Calculated properties

According to a mean-field microkinetic model on RPBE//rev-vdW-DF2 (worse than guessing on published processes), thermal ALD of Rh on Rh(111) from Rh(MeCp)(chd), then O2 (doses: 10 Pa for 2 s then 100 Pa for 10 s, with 5 s purges, chd: 1,3-cyclohexadiene) (remark: this model missed its lab check; depends on steps whose barriers are unknown; the model has no sink for the precursor's carbon, so any that stays limits growth; etching; that may be false, as this functional puts deposition too far uphill; the outcome rests on a by-product's vapour pressure, which is very unsure; etching may be this functional's error) has a net Rh growth per cycle (400 °C) of -1.5 atoms/nm².

At the level of a mean-field microkinetic model on r²SCAN+rVV10//rev-vdW-DF2 (worse than guessing on published processes), thermal atomic layer deposition of RhAl on the Al/Rh-terminated RhAl(110) surface using rhodium acetylacetonate (Rh(acac)3) followed by Al(CH3)3 and then H2 (doses: 10 Pa for 2 s then 100 Pa for 10 s then 100 Pa for 10 s, with 5 s purges, acac: acetylacetonate) (remark: this model missed its lab check; the model has no sink for the precursor's carbon, so any that stays limits growth; the cycles deposit an excess of the co-reactant's metal, with solid Al2O3 favoured) shows a net Rh growth per cycle (300 °C) of 0.035 atoms/nm².